First-principles data

Formula & Symmetry & Case & Functional & Result \\
\hline
cubic SrZrO3 & Pm-3m & - & GW (G₀W₀@LDA) & computed VBM–CBM gap 5.14 eV \\
AlAs2Ga2Sb & Imm2, orthorhombic & - & DFT-PBEsol & minimum optical phonon frequency ω_min at the Γ point (imaginary modes negative) 58.59 cm⁻¹ \\
S4TaW & P-6m2, hexagonal & with the lattice vectors of TaWSe4 & rev-vdW-DF2 & electronic DOS in a window of about ±0.2 eV centered on the Fermi energy 0.425 states/eV per atom \\
Ge3Si & C2/m, monoclinic & -1% equibiaxial strain in (001) & Tersoff (force field) & ΔE vs. the undeformed cell 2.452 meV/atom; avg. in-plane stress (+ = tension) -1.813 GPa \\